Computed values

r2SCAN+rVV10 shifted to the HSE06 gap predicts that RuOClF (Imm2, no. 44) has a 589 nm absorption coefficient due to k-conserving transitions of 0.00 per μm and an ideal solar conversion efficiency of a 0.5 micron thick PV cell without phonon-assisted absorption of 16.8 %.